DFT-r2SCAN predicts that tetragonal Ba2SrAlO in P4/mmm has a volume of 31.1 A^3/atom.

DFT-HSE06 predicts that trigonal Rb3RhF6 in P-3m1 has a volume of 23.3 A^3/atom.

DFT-r2SCAN gives cubic TiAu2Al in Fm-3m a volume of 16.5 A^3/atom.

r2SCAN+D3(BJ) predicts that BaSrPdAg in C2 has a volume of 30.4 A^3/atom.

DFT-HSE06 gives NbMo2C3 in P-62c a volume of 10.5 A^3/atom.

DFT-r2SCAN predicts that Ti2V2Cr in Fmmm has a volume of 14.4 A^3/atom.

PET-MAD-S 1.6 (machine-learned potential) gives monoclinic Sn4Hg2S3Te3 in Pm a volume of 30.1 A^3/atom.

AM05 gives orthorhombic ordered Ba0.5Sr0.5O in Cmmm a volume of 24.8 A^3/atom.